Simulation summary

## HgNbS2 in P63/mmc
r²SCAN+rVV10 results
V/N: 20.9 Å³/atom

## silicon(IV) selenide in I-42d, B_{Si}
the study of a defect (r²SCAN, against HSE06's band edges, with one trapped carrier's self-interaction removed) results
dopant formation energy at mid-gap: 0.50 eV

## NaTl2Cd(PO4)3 in C2/c
r²SCAN+rVV10 results
V/N: 13.1 Å³/atom

## zinc tin nitride in P-4m2
DD-RSH-CAM with spin-orbit coupling results
calculated VBM–CBM gap: 1.15 eV

## CoIrGe2 in P21/m
DFT-r2SCAN results
V/N: 14.4 Å³/atom

## Sc9Co4Ga2Si in P4/mmm
DFT-r2SCAN results
E_f: -0.42 eV per atom

## Ta7WSi16 in P222
DFT-r2SCAN results
magnetic moment per atom: 0.00 μ_B/atom

## ordered CdSe0.5S0.5 in P213
r²SCAN+rVV10 results
G-modulus: 19 GPa
E: 50 GPa